DFT results

Gd$_{2}$Pd$_{2}$O$_{7}$ pyrochlore was studied in r²SCAN, where its mass density equals 7.93 g/cm3, its energy relative to the most stable decomposition products equals -88 meV/atom and its atomisation energy per atom equals 5.36 eV/atom. Within derived from HSE06, and from the study of self-trapping (r2SCAN+rVV10, with the carrier's self-interaction removed), with any spin-orbit correction, Mg$_{3}$Zn$_{12}$GeF$_{32}$ in Cmmm is found to have a theoretical band gap (including any spin-orbit correction) minus the self-trapped hole level depth of 1.33 eV. Sc2Fe2RuAl in Cmcm was studied in r²SCAN, where its V/N equals 16 Å³ per atom. Within r²SCAN, MgSnP$_{2}$ (110) in Pna2$_{1}$ is found to have an E$_{surf}$ of 0.8 J/m2.